{"formula": "P atom dissolved interstitially in amorphous NbN", "case": "initial guess: largest voids, structure relaxed, mean across sites", "xc": "PBEsol on r2SCAN geometries", "remark": "the same calculation in r2SCAN missed its lab check; a learned potential made the glass; the glass settled further at some sites; single hops understate the barrier to diffusion", "lowest single-hop migration barrier [eV]": 1.13, "transition-state solution energy for the easiest hop, relative to bulk phosphorus [eV]": 1.71}
{"formula": "Pd atom dissolved interstitially in amorphous W36Si14N50", "case": "initial guess: largest voids, structure relaxed, mean across sites", "xc": "RPBE on r2SCAN geometries", "remark": "the same calculation in r2SCAN missed its lab check; a learned potential made the glass; single hops understate the barrier to diffusion", "lowest single-hop migration barrier [eV]": 0.90}
{"formula": "Nb atom dissolved interstitially in amorphous Ru80P20", "case": "initial guess: largest voids, structure relaxed, mean across sites", "xc": "r2SCAN", "remark": "this method missed its lab check; a learned potential made the glass; other atoms move most in some hops; single hops understate the barrier to diffusion", "lowest single-hop migration barrier [eV]": 1.50}
{"formula": "an extra Au atom in amorphous Ru50Zr50", "case": "relaxed from the largest voids, mean over sites", "xc": "PBEsol on r2SCAN geometries", "remark": "the same calculation in r2SCAN missed its lab check; a learned potential made the glass; single hops understate the barrier to diffusion", "lowest single-hop migration barrier [eV]": 1.02}
{"formula": "Nb atom dissolved interstitially in amorphous TaC", "case": "initial guess: largest voids, structure relaxed, mean across sites", "xc": "r2SCAN", "remark": "this method missed its lab check; a learned potential made the glass; the glass settled further at some sites; other atoms move most in some hops; single hops understate the barrier to diffusion", "lowest single-hop migration barrier [eV]": 2.22}
{"formula": "Bi atom dissolved interstitially in amorphous TiN", "case": "initial guess: largest voids, structure relaxed, mean across sites", "xc": "RPBE on r2SCAN geometries", "remark": "the same calculation in r2SCAN missed its lab check; a learned potential made the glass; other atoms move most in some hops; single hops understate the barrier to diffusion", "lowest single-hop migration barrier [eV]": 2.04, "transition-state solution energy for the easiest hop, relative to bulk bismuth [eV]": 4.41}
{"formula": "Ta atom dissolved interstitially in amorphous TiB2", "case": "initial guess: largest voids, structure relaxed, mean across sites", "xc": "r2SCAN", "remark": "this method missed its lab check; a learned potential made the glass; the glass settled further at some sites; single hops understate the barrier to diffusion", "lowest single-hop migration barrier [eV]": 3.49, "transition-state solution energy for the easiest hop, relative to bulk tantalum [eV]": 2.33}
{"formula": "Bi atom dissolved interstitially in amorphous WSi2", "case": "initial guess: largest voids, structure relaxed, mean across sites", "xc": "r2SCAN", "remark": "this method missed its lab check; a learned potential made the glass; other atoms move most in some hops; a lower path may be missing; single hops understate the barrier to diffusion", "lowest single-hop migration barrier [eV]": 1.42, "transition-state solution energy for the easiest hop, relative to bulk bismuth [eV]": 4.03}
{"formula": "an extra Bi atom in amorphous Ru72B28", "case": "relaxed from the largest voids, mean over sites", "xc": "r2SCAN", "remark": "this method missed its lab check; a learned potential made the glass; some hops end in hardly any well; single hops understate the barrier to diffusion", "lowest single-hop migration barrier [eV]": 2.42}
{"formula": "Hf atom dissolved interstitially in amorphous Ti47N33O20", "case": "initial guess: largest voids, structure relaxed, mean across sites", "xc": "r2SCAN", "remark": "this method missed its lab check; a learned potential made the glass; single hops understate the barrier to diffusion", "lowest single-hop migration barrier [eV]": 1.69, "transition-state solution energy for the easiest hop, relative to bulk hafnium [eV]": 1.08}
{"formula": "Si atom dissolved interstitially in amorphous W64B20N16", "case": "initial guess: largest voids, structure relaxed, mean across sites", "xc": "RPBE on r2SCAN geometries", "remark": "the same calculation in r2SCAN missed its lab check; a learned potential made the glass; a lower path may be missing; single hops understate the barrier to diffusion", "lowest single-hop migration barrier [eV]": 1.56, "transition-state solution energy for the easiest hop, relative to bulk silicon [eV]": 1.61}
{"formula": "an extra Zn atom in amorphous Ti35Al15N50", "case": "relaxed from the largest voids, mean over sites", "xc": "PBEsol on r2SCAN geometries", "remark": "the same calculation in r2SCAN missed its lab check; a learned potential made the glass; single hops understate the barrier to diffusion", "lowest single-hop migration barrier [eV]": 1.14, "transition-state solution energy for the easiest hop, relative to bulk zinc [eV]": 2.20}